Computed values

At the r2SCAN level, the (10-11) surface of Sc4Ni2IrCu (space group R-3m) (ending in Cu over Sc and, on the other side, ending in Sc over Ni, Sc and Ir) shows a mean surface energy of 1.72 J/m² and a mean tensile surface stress averaged over directions of 1.4 N/m.

At the r²SCAN with HSE06 band edges level, the point defect Y_Ba in 2H-NiBaO3 (space group P63/mmc) shows a unpaired electrons (charge +1) of 0.00 and a unpaired electrons (charge 0) of 1.

According to HSE06, the point defect N_O in GaSr2BaO4F (space group I4/mcm) has a transition level above valence band (0/-1) of 2.64 eV and a transition level below conduction band (0/-1) of 3.09 eV.

According to r2SCAN, the (010) facet of MnS2 (space group Pnnm) (S termination above Mn) has a moment within spheres of topmost atoms (Mn) of 3.41 μB.

At the r²SCAN+rVV10 level, a random alloy of BxAl1−xN (x = 0.75) (space group P63/mmc) (remark: The cell didn't keep the structure that is given, since its atoms moved up to 1.1 Å from their sites, so its values are those of a distorted form) shows a mixing energy of 213.2 meV/atom, an interaction parameter of 2.274 eV per shared site, a density of 2.58 g/cm³ and a volume above Vegard's law of -0.7 %.

At the r²SCAN+rVV10 level, the (010) facet of HgRbSbSe3 (space group P21/c) (Rb (out of RbSe) termination above half a plane of Hg, Se (out of RbSe) and 2 Se) shows a surface energy of 0.51 J/m².

At the HSE06 level, a random alloy of Cu2Zn0.375Mg0.625SiS4 (space group Pmn21) shows a theoretical band gap of 2.84 eV.

At the r2SCAN level, the (0001) facet of NiGdP (space group P63/mmc) (half a plane of Gd termination above NiP, pattern: 1 of 2 that end so) shows a surface energy of 1.82 J/m².